Computed values

With ωB97X-D3(BJ), we obtain for gaseous Mn(SiH3)(CO)5⁺ (doublet, cation of: pentacarbonyl(silyl)manganese) a widest C–Mn–Si angle of 174 deg.